Simulation summary

At the GGA-PBEsol level, HfAuF6 (space group R-3, rhombohedral) (remark: doubtful: it relaxed to a cell whose proportions differ from the given one's by over 8%) shows a computed Eg of 0.00 eV.
At the GGA-PBEsol level, Be2Mg3Se2Te3 (space group R3m) (+1% biaxial strain in the (0001) plane) shows an atomic volume of 26.3 Å³/atom.
At the GGA-PBEsol level, Au7Co (space group Fm-3m) (on the lattice of Ir7Co) (remark: doubtful) shows an isotropic shear modulus μ (Hill approximation) of 71.34 GPa, a Young's modulus (Voigt–Reuss–Hill average) of 202.8 GPa, a νH of 0.421, a longitudinal sound speed in the polycrystalline material of 4.902 km/s, an aggregate shear-wave velocity VS of 1.806 km/s and a θD from elastic constants of 255.5 K.
At the RS-DDH level, Fr2SnH6 (space group P-3m1) shows a computed Eg of 3.02 eV.